Relaxed structures from a DFT study of these cases:
- an O vacancy with added H near the interface of amorphous HfO2 on amorphous In2O3
- an O vacancy near the interface of amorphous HfO2 on amorphous In2O3

They can include metastable forms and reference structures, such as a clean host or a free molecule. Learned potentials proposed many of the starting structures, and made any amorphous part.

A periodic cell (Hf40In52O157, charge +2), relaxed in HSE06:
249
Lattice="11 0 0 0 11 0 0 0 26.2338" pbc="T T T"
O 7.739 3.73 0.016
O 10.8 9.524 0.04
Hf 5.713 5.403 0.325
Hf 7.663 8.158 0.256
O 5.736 9.442 0.317
O 0.012 4.519 0.392
In 1.844 5.634 0.44
O 9.485 7.235 0.359
O 3.974 6.348 0.452
In 9.73 0.277 0.655
O 0.961 0.815 0.67
O 7.628 0.971 0.739
O 2.692 3.66 0.996
O 2.703 9.656 1.14
In 4.163 8.214 1.294
In 5.664 0.327 1.436
In 0.726 2.884 1.462
O 3.726 1.271 1.628
O 6.586 7.017 1.574
O 8.566 9.452 1.653
In 10.755 8.278 1.891
O 9.833 1.995 1.969
O 1.553 7.134 1.984
In 7.85 2.851 2.071
O 5.579 4.546 2.118
In 2.069 0.136 2.493
O 6.062 1.972 2.707
In 4.186 3.043 2.718
O 0.919 4.659 2.919
O 0.235 10.044 3.067
O 8.172 4.66 3.185
O 1.28 1.911 3.342
O 4.3 7.46 3.305
O 5.597 10.197 3.297
In 6.326 6.016 3.44
In 7.482 9.289 3.354
In 10.108 5.313 3.608
In 2.364 6.375 3.704
O 10.028 7.399 3.688
In 10.221 1.503 4.023
O 8.196 2.011 4.147
O 3.467 4.499 4.137
O 7.151 7.624 4.414
O 2.664 10.544 4.538
In 1.582 3.562 4.65
In 6.301 0.957 4.653
O 4.308 2.019 4.69
In 4.233 9.035 4.78
O 10.401 3.451 4.934
In 0.786 9.537 5.02
O 7.893 10.464 4.979
O 2.258 7.994 5.157
In 8.078 3.744 5.321
O 6.292 5.08 5.383
O 1.276 5.568 5.504
In 8.906 7.536 5.556
O 10.717 0.442 5.716
O 9.174 5.52 5.688
In 4.748 3.707 5.85
In 3.209 0.852 6.162
O 5.083 10.699 6.159
O 6.647 2.467 6.273
O 1.839 2.522 6.431
O 10.34 8.841 6.419
O 4.609 7.94 6.589
In 9.018 10.523 6.68
In 10.768 4.784 6.825
In 2.609 6.695 6.855
O 7.571 7.87 7.14
O 4.119 5.218 7.182
In 5.953 6.357 7.167
O 4.204 2.328 7.52
In 0.366 1.566 7.58
O 9.859 3.089 7.708
O 1.917 10.886 7.664
In 5.705 9.396 7.819
In 6.035 1.431 7.985
O 1.503 4.957 8.077
O 7.432 10.802 8.059
O 10.167 0.055 8.417
O 1.589 7.655 8.365
O 9.836 5.935 8.467
In 2.936 3.604 8.556
O 7.2 5.175 8.577
In 0.506 9.373 8.568
In 8.223 7.196 9.01
O 5.908 7.733 9.071
O 4.762 10.931 9.061
O 1.564 2.103 9.399
In 9.076 3.964 9.425
In 0.647 6.15 9.505
O 9.691 8.737 9.58
In 2.775 0.335 9.659
O 6.48 2.276 9.81
O 4.089 4.385 10.029
In 8.687 10.857 9.968
In 6.107 4.343 10.145
O 1.547 9.856 10.42
O 10.766 4.507 10.525
O 9.424 1.844 10.627
O 6.828 10.081 10.845
In 5.6 0.787 11.044
O 7.959 7.288 11.108
In 5.812 7.938 11.107
In 0.445 2.619 11.166
O 7.962 4.227 11.242
O 0.697 7.022 11.36
O 3.626 1.087 11.452
In 9.835 8.173 11.623
O 5.822 5.792 11.686
O 3.763 7.417 11.72
O 2.013 4.122 11.892
In 3.764 5.25 11.931
In 2.077 8.575 11.965
O 9.219 10.212 11.98
In 8.382 2.54 12.416
In 0.298 5.262 12.622
O 6.821 1.126 12.713
In 7.691 5.779 12.721
O 0.985 1.402 12.83
O 10.304 3.505 12.975
In 2.993 2.276 13.126
O 5.988 8.712 13.063
In 7.406 10.184 13.089
O 4.633 3.516 13.157
O 9.543 6.672 13.169
O 0.266 8.919 13.161
In 10.535 10.87 13.44
O 3.135 9.075 13.757
O 9.249 1.494 14.063
O 7.364 3.724 14.144
O 3.945 5.873 14.089
Hf 4.628 7.808 14.297
O 1.691 3.698 14.411
O 0.819 6.271 14.403
O 6.545 6.293 14.44
O 3.783 0.794 14.699
Hf 0.133 2.557 14.728
O 8.993 9.439 14.731
Hf 5.429 4.393 14.772
Hf 10.426 7.723 14.813
In 2.254 10.322 15.076
O 0.56 0.467 15.199
Hf 2.386 5.489 15.442
Hf 8.076 2.413 15.63
O 7.081 0.501 15.666
O 9.768 3.783 15.672
O 5.674 8.412 15.8
O 0.876 8.622 15.794
O 3.679 3.985 15.952
O 9.117 6.645 16.08
O 3.156 7.335 16.127
Hf 5.098 0.924 16.179
O 5.996 2.795 16.207
Hf 7.014 7.073 16.38
O 9.498 1.205 16.589
O 5.754 5.489 16.639
Hf 8.567 10.396 16.564
O 0.965 2.471 16.69
O 2.174 10.379 17.183
Hf 9.428 4.911 17.275
O 1.658 5.158 17.286
O 3.714 1.552 17.419
O 7.727 8.741 17.358
Hf 0.35 0.725 17.501
O 8.074 3.423 17.48
Hf 1.994 8.233 17.463
O 10.334 9.881 17.541
Hf 2.613 3.267 17.586
O 5.198 10.608 17.78
Hf 6.299 4.224 18.011
O 0.264 7.257 18.085
O 7.699 5.842 18.232
O 4.434 3.735 18.518
O 8.019 10.905 18.617
O 10.579 4.404 18.788
Hf 3.392 0.134 18.924
O 1.691 1.422 18.981
O 5.636 7.715 19.03
Hf 9.912 8.567 19.028
Hf 6.541 9.564 19.031
O 10.23 1.464 19.112
O 2.793 6.788 19.2
O 2.576 9.249 19.244
Hf 1.084 5.782 19.39
O 2.133 3.882 19.575
O 8.143 8.127 19.733
Hf 0.299 2.849 20.134
O 6.131 4.541 20.12
O 4.124 1.543 20.337
Hf 6.981 6.582 20.285
Hf 3.911 8.046 20.333
O 10.342 9.946 20.328
O 4.81 10.043 20.265
Hf 8.857 0.673 20.385
Hf 4.189 3.561 20.481
O 10.966 7.396 20.524
O 7.14 1.854 20.663
O 7.187 10.276 21.023
O 8.473 5.237 21.114
O 0.31 4.859 21.189
O 9.56 2.515 21.316
O 5.358 7.044 21.415
O 1.727 10.791 21.54
Hf 5.644 0.667 21.565
Hf 7.43 3.587 21.77
Hf 0.775 9.131 21.764
O 3.209 4.647 21.875
O 2.602 8.053 21.912
O 1.11 2.44 22
Hf 9.861 6.435 22.071
O 7.821 7.472 22.13
O 5.323 2.862 22.17
O 9.255 0.166 22.388
O 9.954 8.503 22.726
O 4.194 0.111 22.82
Hf 8.045 9.576 22.877
Hf 2.308 1.022 22.989
Hf 1.347 4.39 22.985
O 6.377 4.954 22.977
O 0.718 6.465 23.077
Hf 10.122 1.806 23.315
Hf 6.259 6.956 23.367
O 6.743 0.397 23.53
O 8.128 2.899 23.523
Hf 4.409 4.397 23.547
O 6.095 8.972 23.559
O 2.942 2.859 23.832
O 4.392 6.464 23.803
O 1.084 9.092 23.845
O 10.716 3.691 23.932
Hf 2.515 7.336 23.929
O 0.674 0.699 24.054
O 9.362 6.248 24.07
O 2.458 5.236 24.481
Hf 4.943 10.348 24.561
Hf 10.408 7.955 24.776
O 8.5 9.04 24.817
O 3.457 8.933 24.889
O 3.058 0.453 24.975
O 9.243 1.23 25.067
Hf 7.314 1.844 25.089
O 6.799 6.646 25.323
O 5.052 3.856 25.408
In 9.421 4.65 25.367
O 5.415 1.12 25.626
O 1.223 7.352 25.576
Hf 1.7 10.119 25.622
In 3.547 2.288 25.885
